Calculated properties

Bi2InSbTe6 (Imm2), (010) surface, 6.3 Å film
functional: DFT-HSE06
remark: doubtful: it includes the strain energy of another functional's geometry
specific surface energy: 0.09 J m⁻²